Calculated properties

When the 8-formula-unit BaTiO3 perovskite supercell with 4 Na substituted for Ba and 4 Ta for Ti (single quasirandom atomic arrangement, relaxed to σij = 0) is calculated with HSE06 on r2SCAN+rVV10 geometries (remark: not checked against measurements), the energy of formation from the perovskites, 0.5 BaTiO3 + 0.5 NaTaO3 is 109.2 meV per formula unit.